DFT results

We ran r2SCAN+SOC on orthorhombic CaAuP in Amm2, no. 38 and found that its average DOS within approximately ±0.4 eV of the Fermi level is 0.216 states/eV per atom.
When monoclinic Y6P3TeS2 in C2/m, no. 12 (+3.38% shear strain between [100] and [010]) is calculated with optB86b-vdW, the average DOS within approximately ±0.4 eV of the Fermi level is 0.346 states/eV per atom.
When CoNiGa2Ge2 in P-4m2 is calculated with DFT (LDA), the average DOS within approximately ±0.4 eV of the Fermi level is 0.585 states/eV per atom.
We ran DFT (LDA) on fluorite-type lanthanum dihydride in Fm-3m, no. 225 and found that its average DOS within approximately ±0.4 eV of the Fermi level is 0.308 states/eV per atom.
We ran DFT-HSE06 on tetragonal ZrAu in P4/nmm, no. 129 and found that its average DOS within approximately ±0.4 eV of the Fermi level is 0.431 states/eV per atom.
When IrAgSn4 in P4/mmm is calculated with DFT-r2SCAN, the average DOS within approximately ±0.4 eV of the Fermi level is 0.405 states/eV per atom and the maximum phonon frequency at Γ (simulation cell) is 163.6 cm^-1.
When monoclinic TaNbPt2Pd8 in C2/m, no. 12 (+4.5% uniaxial strain along [100], other dimensions held) is calculated with HSEsol+SOC, the average DOS within approximately ±0.4 eV of the Fermi level is 0.424 states/eV per atom.
When orthorhombic NaLi2Se2S7 in Imm2, no. 44 is calculated with r2SCAN+D3(BJ)-ATM, the average DOS within approximately ±0.4 eV of the Fermi level is 0.182 states/eV per atom.
We ran optB88-vdW on Mo2Ru2CoIrSi6 in Fmm2 (+2.4% shear strain between [010] and [001]) and found that its average DOS within approximately ±0.4 eV of the Fermi level is 0.442 states/eV per atom.
When monoclinic La3Bi6SbAs2 in C2/m, no. 12 (-1% biaxial strain in the (010) plane) is calculated with DFT-HSE06, the average DOS within approximately ±0.4 eV of the Fermi level is 0.464 states/eV per atom, the E_strained − E_unstrained is 2.198 meV/atom and the average of the two in-plane principal stresses (tension taken as positive) is -1.234 GPa.
When cubic silver arsenate in P-43n, no. 218 (+3% biaxial strain in the (001) plane) is calculated with SCAN, the average DOS within approximately ±0.4 eV of the Fermi level is 0.254 states/eV per atom.
We ran r2SCAN+D3(BJ) on trigonal TiRe3S5Te3 in P3m1, no. 156 and found that its average DOS within approximately ±0.4 eV of the Fermi level is 0.746 states/eV per atom.
When monoclinic Rh4IrPtCu6 in Cm, no. 8 is calculated with optB88-vdW, the average DOS within approximately ±0.4 eV of the Fermi level is 1.105 states/eV per atom.
When monoclinic ordered HfS1.25Te0.75 in Pm, no. 6 is calculated with SCAN, the average DOS within approximately ±0.4 eV of the Fermi level is 0.126 states/eV per atom.
We ran DFT (LDA) on monoclinic Fe4AlGaB4 in C2/m, no. 12 and found that its average DOS within approximately ±0.4 eV of the Fermi level is 0.440 states/eV per atom, its spin polarization P close to the Fermi level is -13.82 % and its maximum atom-resolved spin moment is 1.420 μ_B.
When orthorhombic LaCo in Cmcm, no. 63 is calculated with DFT-PBEsol, the average DOS within approximately ±0.4 eV of the Fermi level is 0.821 states/eV per atom, the spin polarization P close to the Fermi level is -4.04 % and the maximum atom-resolved spin moment is 0.680 μ_B.